According to WC, Ag3Sc2AlO6 (C2/m) (remark: doubtful: it includes the strain energy of another functional's geometry) has a mixing energy relative to AgAlO2 and AgScO2 in the R-3m structure of 24.00 meV/atom.